Calculated properties

crystal, space group, system, theory, remark, conduction band minimum below the vacuum level [eV]
NaAlSe2, "I4/mcm, No. 140", "(100)-oriented surface, 15.1 Å thin film", DFT (LDA), -, 4.13
In2HfSiO7, Cm, "(010) surface, 4.4 Å film", DFT (r2SCAN), -, 3.87
Zn2AlNO2, "Cmc21, No. 36", "(100)-oriented surface, 14.2 Å thin film", N12-SX, -, 2.70
Y2ScAlO6, "R-3, No. 148", "(11-20)-oriented surface, 10.9 Å thin film", DFT (r2SCAN), -, 1.98
YHBrI, "R3m, No. 160", "atomically thin sheet, 1-layer", rev-vdW-DF2, doubtful, 3.05
VPt3S4Se4, "Pm, No. 6", "atomically thin sheet, 2-layer stack", vdW-DF, doubtful, 5.19
Zr4S7Se, "Cm, No. 8", "atomically thin sheet, 1-layer", rVV10, -, 5.40
ZnAlPS, -, "thin (11-20)-oriented layer, around 13 Å in thickness, indices relative to the ordered structure's axes, outermost P exchanged for N", DFT (LDA), -, 3.82
RbNa4I5, "C2/m, No. 12", "(100)-oriented surface, 13.4 Å thin film", N12, -, 2.40
Ag3BrI2, "Imm2, No. 44", "(010)-oriented surface, 20.2 Å thin film", MVS, -, 3.91
CdZn4S2Te3, "Cm, No. 8", "(010)-oriented surface, 8.3 Å thin film", DFT (r2SCAN), -, 3.42
Hf4PtS10, "C2/m, No. 12", "atomically thin sheet, 2-layer stack", DFT (LDA), -, 5.31